{"compound": "Ca1 F8 Pb3", "space_group": "Pm-3m, no. 221", "method": "HSE12", "remark": "doubtful: it includes the strain energy of another functional's geometry", "E_mix (ref. CaF2 and PbF2, both Fm-3m) [meV atom⁻¹]": 14.09}